| Compound | Symmetry | System | Functional | Remark | Result |
|---|---|---|---|---|---|
| cubic Y₂O₃ | Ia3̄ | Si_Y defect, charge 0, spin 1/2, on the Y site with 6 O at a mean 2.28 Å, about C1 symmetry, nucleus: Y with 6 O at 2.22 to 2.75 Å, 3.9 Å from the atom with the most spin | DD-PBE0 on HSE06 geometries | hardly checked against measurements for such a metal; this charge is never the stable one; the orbital term is left out, and may be large; the isotropic part lacks core polarization | isotropic ⁸⁹Y hyperfine coupling a -68.2 MHz; axial ⁸⁹Y hyperfine coupling b (A∥ = a + 2b) -5.28 MHz |
| reaction RhCl3* → RhCl2* + Cl* on Si-terminated MnP-type RhSi(011) (axes b < a < c) precovered with 7.6 Cl per nm² | - | supercell area of 1.58 nm² | harmonic transition-state theory on RPBE//rev-vdW-DF2 | the layer rearranges into a higher form than its reference, and a lower one may exist; any barrier to entering the layer is left out; may be too fast, as any rise to the separated fragments isn't counted | log10 of the reaction probability per collision from the gas (300 °C, if the layer doesn't block it) -11.4 |
| Si3N4 on the polar faces of Al0.25Ga0.75N | - | Si atom (bonded to 1 H at 1.42 Å and 3 N at 1.75 to 1.78 Å; bonded to the added H; 5.7 Å into the amorphous Si3N4 from the interface at the metal face (0001) of Al0.25Ga0.75N) at interstitial H (charge -1; 5.4 Å into the amorphous Si3N4 from the interface at the N face (000-1) of Al0.25Ga0.75N) in a stack | HSE06 ΔSCF | atoms' shifts narrowly missed their lab check; one small model of the interface; includes a wider rearrangement of the stack; the frozen core made Si's shifts 12% too large in test molecules | core-level Si 2p binding-energy shift (relative to the same atom without the defect) -1.39 eV |
| zinc-blende GaP | F-43m | Ta on Ga's site, in its lowest form at each charge | HSE06 | the spin is unsure; a charge isn't stable at this strain; not checked against measurements | change in formation energy at +2% biaxial strain in the (001) plane in the most favourable orientation (charge -1, Fermi level at the valence band top) -285 meV |
| clean (110) surface of molybdenum | - | C atom (bonded to 2 H, C and P) of intact adsorbed BuPO3H2, adsorbate coverage of 0.65 per nm² | r²SCAN ΔSCF on r²SCAN+rVV10 geometries | its lab check passed, but had no case like this; a charge-transfer final state, so the main line may lie higher | core-level C 1s binding energy (from the Fermi level, calibrated to one measured line) 286.10 eV |
| reaction 6 AlH3(N(CH3)3)(g) + RuO4(g) → RuAl6(s) + 6 N(CH3)3(g) + 5 H2(g) + 4 H2O(g) | - | - | RPBE//rev-vdW-DF2 | this method missed its lab check, putting depositions too far uphill | electronic reaction energy -9.44 eV; reaction free energy with each gas at 1 bar (200 °C) -13.87 eV; reaction free energy with each gas at 1 bar (300 °C) -14.87 eV; reaction free energy with each gas at 1 bar (400 °C) -15.87 eV |
| amorphous phase of In-Ga-Zn-O with 5:1:6 cation stoichiometry | - | O atom (bonded to 4 In; 2.95 Å from the defect) at interstitial H (charge +1; as a hydroxyl; nearest metals In at 2.6 Å, In at 2.7 Å, In at 2.7 Å, Zn at 2.9 Å and Ga at 2.9 Å) | r²SCAN | not checked against measurements; a learned potential made the glass; includes a lasting rearrangement of the glass; without the cell's charged background, about 0.2 eV higher per unit of positive charge; with the core hole its sign may differ | initial-state O 1s binding-energy shift (relative to its element's mean in the defect-free film) 0.13 eV; initial-state O 1s binding-energy shift (relative to the same atom without the defect) 0.07 eV |
| (0001)-oriented wurtzite Al₀.₆₇Sc₀.₃₃N between short-circuited titanium-terminated TiN(111) electrodes | - | 8 cation planes thick, ordered alloy with zigzag chains of the rarer cation, rock-salt TiN strained to fit the film, abrupt single-domain model, with 1/3 N removed and 1/3 O added for each outermost cation at its top interface, polarized away from the top interface, at the interface that the polarization points away from | r²SCAN+rVV10 | not checked against measurements; the electrode is strained by up to 5.6% | greatest height of the film's O beyond its outermost cations 0.06 Å |
| OH-terminated α-cristobalite SiO₂(101) with 4.9 single Si-OH groups per nm² | - | band of the Si-O stretch of O bonded to Hf and Si (mixed with the Hf-O stretch of O bonded to Hf and Si; one mode per cell) at the reacting site before the step O-Hf(C5H5)2Cl* + H2O → O-Hf(C5H5)2(OH)* + HCl (earlier: HfCp2Cl2 binds at O-H and loses Cl as HCl), 1.6 nm² surface cell | rev-vdW-DF2 | - | mean length of the stretching bonds 1.616 Å |
| ZnSe | - | Ti_Zn defect, total magnetic moment 0 μB for q = +2 and 1 μB for q = +1 | r²SCAN | such values missed their lab check | relaxation energy (charge +2, from the geometry of charge +1) 0.31 eV; Huang Rhys factor (charge +2, from the geometry of charge +1) 13; effective phonon energy (charge +2, along the +2/+1 configuration coordinate) 21 meV; relaxation energy (charge +1, from the geometry of charge +2) 0.33 eV; Huang Rhys factor (charge +1, from the geometry of charge +2) 14; effective phonon energy (charge +1, along the +2/+1 configuration coordinate) 22 meV |
| ZrO₂, tetragonal, S.G. P42/nmc, cation sites 12.5% Sc and 6.25% W | - | zero stress, one Zr₂₆Sc₄W₂O₆₄ special quasirandom structure (SQS) | r²SCAN+rVV10 | - | density 6.104 g/cm³; effective polar phonon frequency 228 cm-1 |
| hydroxylated β-Ga₂O₃(010) surface with 5.8 terminal and 5.8 bridging OH groups per nm² | - | C atom (in C2H6Al; bonded to 3 H and Al; C-Al 2.00 Å) of the adsorbed product of the step O-H* + AlMe3 → O-AlMe2* + CH4, adsorbate coverage of 0.73 per nm² | r²SCAN+rVV10 | the product may have lower forms | bond length C-H 1.10 Å; height above the adsorbate-free surface's top heavy atom 1.5 Å |
| near-interface N_O in an a-HfO₂/a-In₃GaZn₂O₈ stack | - | 0.5 Å from interface 1 in a-In₃GaZn₂O₈, coordinated by 1 Ga, 1 Hf and 1 Zn | r²SCAN | one site in one model; a metastable level in HSE06; the glass itself may hold the carrier; includes a wider rearrangement of the stack; not converged with the cell's size; its depth differs with its charge; the same calculation in HSE06 missed its lab check | transition level above valence band of amorphous In3GaZn2O8 (+5/+4) 1.06 eV; transition level above valence band of amorphous In3GaZn2O8 (+4/+3) 0.45 eV |
| gaseous Ge(OH) | - | name: hydroxogermanium | binary-encounter-Bethe (BEB) theory on G0W0 levels//ωB97X-D3(BJ) | this method missed its lab check | peak total electron-impact ionization cross section 5.96 Å² |
| α-AlF3(01-12) at its fivefold site | - | ligand transfer F* + Al(C2H5)3 → C2H5* + AlF(C2H5)2, which hands C2H5 to a top Al atom (originally bonded to 5 F), 1.92 nm² cell | r²SCAN+rVV10 | the product has a lower form | zero-point correction to the reaction energy (from the separated reactants to the separated products) -0.02 eV |
| amorphous In-Ga-Zn oxide (In:Ga:Zn = 2:3:1) | - | O atom (bonded to 2 In and 2 Zn; 3.87 Å from the defect) at interstitial H (charge -1; as H on metal; nearest metals Ga at 1.7 Å, In at 1.9 Å, Ga at 2.8 Å, Ga at 3.0 Å and Ga at 3.0 Å) | r²SCAN | such values missed their lab check; a learned potential made the glass; usually not the lowest form at this charge | quadrupole coupling C_Q of ¹⁷O -2.87 MHz; field-gradient asymmetry η 0.21 |